Crystal & Symmetry & Case & Functional & Remark & Result \\
\hline
monoclinic HfO2 & - & Sc–Nb complex (Sc_Hf–Nb_Hf), charge +1, spin 1/2, about C1 symmetry, nucleus: O with 3 Hf at 2.05 to 2.20 Å, 2.61 Å from the atom with the most spin & HSE & - & ¹⁷O A_iso -16.4 MHz; ¹⁷O dipolar hyperfine coupling T (A∥ = a_iso + 2T) -13.9 MHz; ¹⁷O quadrupole coupling constant -1.89 MHz; η 0.80; integrated spin magnetization in the atom's Voronoi volume 0.080 electrons; local s-channel spin population (PAW-sphere projection) 0.003 electrons \\
alpha-Al2O3 & R-3c & Na on Al's site, charge -1, spin 1/2, about C1 symmetry, nucleus: O with 4 Al at 1.87 to 2.04 Å, 2.18 Å from the atom with the most spin & DD-PBE0 on HSE06 geometries & - & ¹⁷O A_iso -57.5 MHz; ¹⁷O dipolar hyperfine coupling T (A∥ = a_iso + 2T) -45.0 MHz; ¹⁷O quadrupole coupling constant -4.71 MHz; integrated spin magnetization in the atom's Voronoi volume 0.263 electrons \\
β-Ga2O3 & - & Se at the O position, charge +1, spin 1/2, on the O site with 3 Ga at a mean 1.91 Å, about C1 symmetry, nucleus: O with 4 Ga at 1.88 to 2.14 Å, 2.98 Å from the atom with the most spin & PBEsol on HSE06 geometries & this charge is never the stable one & ¹⁷O A_iso -14.4 MHz; ¹⁷O dipolar hyperfine coupling T (A∥ = a_iso + 2T) -5.49 MHz; ¹⁷O quadrupole coupling constant -1.98 MHz; integrated spin magnetization in the atom's Voronoi volume 0.034 electrons \\
baddeleyite (ZrO2) & - & Ta–Ca complex (Ta_Zr–Ca_Zr), charge 0, spin 1/2, about C1 symmetry, nucleus: O with 2 Zr at 2.01 Å and 1 Ca at 2.31 Å, 2.89 Å from the atom with the most spin & PBEsol on HSE06 geometries & this charge is never the stable one & ¹⁷O A_iso -3.20 MHz; ¹⁷O dipolar hyperfine coupling T (A∥ = a_iso + 2T) -9.40 MHz; ¹⁷O quadrupole coupling constant 1.47 MHz; integrated spin magnetization in the atom's Voronoi volume 0.061 electrons \\
α-quartz SiO2 & P3_221, trigonal & S–S complex (S_O–S_O), charge +1, spin 1/2, about C2 symmetry, nucleus: O with 2 Si at 1.60 to 1.63 Å, 3.06 Å from the atom with the most spin, mean of 2 alike & r²SCAN on HSE06 geometries & in a test radical the isotropic part was over 25% off the all-electron value & ¹⁷O A_iso -2.43 MHz; ¹⁷O dipolar hyperfine coupling T (A∥ = a_iso + 2T) -1.25 MHz \\
bixbyite In2O3 & - & Ir at the In position, charge +3, spin 3/2, on the In site with 6 O at a mean 2.18 Å, about S6 symmetry, nucleus: O with 4 In at 2.09 to 2.29 Å, 4.02 Å from the atom with the most spin, mean of 6 alike & PBEsol on HSE06 geometries & - & ¹⁷O A_iso -2.75 MHz; ¹⁷O dipolar hyperfine coupling T (A∥ = a_iso + 2T) -1.44 MHz; ¹⁷O quadrupole coupling constant -1.78 MHz; integrated spin magnetization in the atom's Voronoi volume 0.052 electrons \\
ordered Hf0.5Zr0.5O2 & Pc, monoclinic & W–C complex (W_Hf–C_O), polar orthorhombic phase, Hf and Zr in alternate (001) planes, charge +1, spin 1/2, on the O site with 2 Hf and 1 Zr at a mean 2.11 Å, about C1 symmetry, nucleus: O with 1 W at 2.01 Å and 2 Zr at 2.10 to 2.22 Å, 2.78 Å from the atom with the most spin & PBEsol on HSE06 geometries & this charge is never the stable one & ¹⁷O A_iso -5.23 MHz; ¹⁷O dipolar hyperfine coupling T (A∥ = a_iso + 2T) -6.12 MHz; ¹⁷O quadrupole coupling constant -3.21 MHz; integrated spin magnetization in the atom's Voronoi volume 0.040 electrons \\
rutile TiO2 & P42/mnm & Y on Ti's site, charge 0, spin 1/2, about C1 symmetry, nucleus: O with 3 Ti at 2.11 to 2.17 Å, with the most spin & HSE & - & ¹⁷O A_iso -51.1 MHz; ¹⁷O dipolar hyperfine coupling T (A∥ = a_iso + 2T) -130 MHz; ¹⁷O quadrupole coupling constant -14.0 MHz; η 0.12; integrated spin magnetization in the atom's Voronoi volume 0.882 electrons; local s-channel spin population (PAW-sphere projection) 0.013 electrons \\
HfSiO4 & I41/amd & La on Hf's site next to La on Hf's site, charge -1, spin 1/2, about C2h symmetry, nucleus: O with 1 Si at 1.62 Å and 2 Hf at 2.06 to 2.33 Å, 6.27 Å from the atom with the most spin, mean of 2 alike & DD-PBE0 on HSE06 geometries & - & ¹⁷O A_iso -2.70 MHz; ¹⁷O dipolar hyperfine coupling T (A∥ = a_iso + 2T) -3.00 MHz; ¹⁷O quadrupole coupling constant -2.83 MHz; integrated spin magnetization in the atom's Voronoi volume 0.017 electrons \\